Simulation summary

Calculations on neutral interstitial N (N$_\text{i}$) in LaNi$_6$Ge$_4$ (P-6m2) (33-atom cell) with DFT (LDA) yield a density of states within about 0.4 eV of the Fermi energy of 0.568 states/eV per atom. With MS2, we obtain for TaNbFe2Co2Ga2 (P-4m2) a density of states within about 0.4 eV of the Fermi energy of 0.450 states/eV per atom, an electron spin polarization in an energy window around E$_F$ of 93.74 % and a largest local magnetic moment (spin contribution) of 0.832 μB. Calculations on MgYAu$_2$Zn$_2$ (P-3m1) with DFT (r2SCAN) yield a density of states within about 0.4 eV of the Fermi energy of 0.434 states/eV per atom. With DFT (r2SCAN), we obtain for HfV2SnS8 (Pm) a density of states within about 0.4 eV of the Fermi energy of 0.361 states/eV per atom, an electron spin polarization in an energy window around E$_F$ of 77.57 % and a largest local magnetic moment (spin contribution) of 1.241 μB. With GAM, we obtain for MgMnSn (P4/nmm) a density of states within about 0.4 eV of the Fermi energy of 0.570 states/eV per atom, an electron spin polarization in an energy window around E$_F$ of -39.41 % and a largest local magnetic moment (spin contribution) of 3.803 μB. With v2-sregTM, we obtain for L12 NbIr$_3$ a density of states within about 0.4 eV of the Fermi energy of 0.418 states/eV per atom. With DFT (r2SCAN), we obtain for Zr$_7$SnNb$_2$C$_4$N$_6$ (Cm) (far pair) a density of states within about 0.4 eV of the Fermi energy of 0.276 states/eV per atom. With DFT (r2SCAN), we obtain for Ca$_2$GaAl$_2$ (C2/m) a density of states within about 0.4 eV of the Fermi energy of 0.415 states/eV per atom. Calculations on SrHg$_2$InSb (C2/m) with r2SCAN+rVV10 yield a density of states within about 0.4 eV of the Fermi energy of 0.256 states/eV per atom. With DFT (LDA), we obtain for neutral interstitial H (H$_\text{i}$) in ordered Mg$_{0.625}$Zn$_{0.375}$ (P6$_3$/mcm) (32-atom cell) a density of states within about 0.4 eV of the Fermi energy of 0.321 states/eV per atom. With hybrid DFT (HSE06), we obtain for C-site O (O$_\text{C}$) in Ti$_3$TaC (C2/m) (1 in 6) a density of states within about 0.4 eV of the Fermi energy of 0.608 states/eV per atom. With hybrid DFT (HSE06), we obtain for Zn substituting for Mg in Mg3Rh3Ge (R-3m) (1 in 12) a density of states within about 0.4 eV of the Fermi energy of 0.147 states/eV per atom. Calculations on C-site N (N$_\text{C}$) (next to 3 Mo and 1 W) in W$_2$MoSiC$_4$ (P3m1) (1 in 16) with DFT (r2SCAN) yield a density of states within about 0.4 eV of the Fermi energy of 0.450 states/eV per atom. With hybrid DFT (HSE06), we obtain for neutral interstitial O (O$_\text{i}$) in MnPt$_4$Pd$_3$ (I4/mmm) (32-atom cell) a density of states within about 0.4 eV of the Fermi energy of 0.536 states/eV per atom, an electron spin polarization in an energy window around E$_F$ of -17.30 %, a net spin magnetic moment per cell of 25.01 μB and a largest local magnetic moment (spin contribution) of 4.365 μB. With DFT (r2SCAN), we obtain for U$_2$RhC$_2$ (I4/mmm) a density of states within about 0.4 eV of the Fermi energy of 0.954 states/eV per atom, an electron spin polarization in an energy window around E$_F$ of 71.98 % and a largest local magnetic moment (spin contribution) of 1.170 μB. Calculations on a neutral Mg vacancy in Mg3Y3CuZnGa (P3) (27-atom cell) with DFT (LDA) yield a density of states within about 0.4 eV of the Fermi energy of 0.802 states/eV per atom. Calculations on a neutral Zr self-interstitial (Zr$_\text{i}$) in Zr$_3$PdNiCuAl$_3$ (P-6) (27-atom cell) with BEEF-vdW yield a density of states within about 0.4 eV of the Fermi energy of 0.635 states/eV per atom. With OFR2, we obtain for Se-site N (N$_\text{Se}$) (6-fold site) in Ti$_3$Se$_4$ (P6$_3$/m) (6.25% N) a density of states within about 0.4 eV of the Fermi energy of 0.610 states/eV per atom. Calculations on Zn-site In (In$_\text{Zn}$) in LaZnNiGe$_2$ (I-4m2) (1 in 5) with DFT (r2SCAN) yield a density of states within about 0.4 eV of the Fermi energy of 0.270 states/eV per atom. With hybrid DFT (HSE06), we obtain for Nb$_3$C$_2$ (R-3c) a density of states within about 0.4 eV of the Fermi energy of 0.371 states/eV per atom. Calculations on a neutral vanadium vacancy defect (Va$_\text{V}$) (site 5 of 6) in ordered V$_7$W$_{0.5}$Mo$_{0.5}$ (Cmmm) (32-atom cell) with OFR2 yield a density of states within about 0.4 eV of the Fermi energy of 1.453 states/eV per atom. Calculations on Nb-site Zr (Zr$_\text{Nb}$) (site 1 of 3) in Nb$_3$V$_2$C$_2$N$_3$ (P3m1) (1 in 12) with BEEF-vdW yield a density of states within about 0.4 eV of the Fermi energy of 0.559 states/eV per atom. Calculations on Ni$_{12}$CrGe$_5$ (P-62m) (far pair) with hybrid DFT (HSE06) yield a density of states within about 0.4 eV of the Fermi energy of 0.332 states/eV per atom, an electron spin polarization in an energy window around E$_F$ of -5.94 %, a net spin magnetic moment per cell of 14.47 μB and a largest local magnetic moment (spin contribution) of 3.389 μB. Calculations on Nb$_2$NiSi$_2$ (C2/m) with BLYP yield a density of states within about 0.4 eV of the Fermi energy of 0.359 states/eV per atom. Calculations on As-site Te (Te$_\text{As}$) (next to 4 Al) in ordered Ga$_{0.5}$Al$_{1.5}$NAs (P3m1) (1 in 8) with hybrid DFT (HSE06) yield a density of states within about 0.4 eV of the Fermi energy of 0.051 states/eV per atom. With DFT-PBEsol, we obtain for W substituting for Pd in delta-Pd2Al3 (P-3m1) (1 in 18) a density of states within about 0.4 eV of the Fermi energy of 0.325 states/eV per atom. With HISS, we obtain for Zr-site Pb (Pb$_\text{Zr}$) (6-fold site) in Zr$_3$AlC$_2$ MAX phase (1 in 18) a density of states within about 0.4 eV of the Fermi energy of 0.227 states/eV per atom. Calculations on Sc-site Pb (Pb$_\text{Sc}$) in AlB2-type ScB$_2$ (P6/mmm) (1 in 8) with LDA (VWN) yield a density of states within about 0.4 eV of the Fermi energy of 0.318 states/eV per atom. With hybrid DFT (HSE06), we obtain for neutral antisite Sc on the Pt sublattice (Sc$_\text{Pt}$) (site 1 of 2) in MgScPt$_4$Si$_2$ (Amm2) (24-atom cell) a density of states within about 0.4 eV of the Fermi energy of 0.294 states/eV per atom. Calculations on Hf3Zr3In (P63/m) with r2SCAN+D3(BJ)+SOC yield a density of states within about 0.4 eV of the Fermi energy of 0.936 states/eV per atom. Calculations on W-site Mg (Mg$_\text{W}$) in β-WP$_2$ (1 in 12) with SOGGA yield a density of states within about 0.4 eV of the Fermi energy of 0.231 states/eV per atom. With hybrid DFT (HSE06), we obtain for a neutral H interstitial in TaRhCu4 (F-43m) (24-atom cell) a density of states within about 0.4 eV of the Fermi energy of 0.265 states/eV per atom.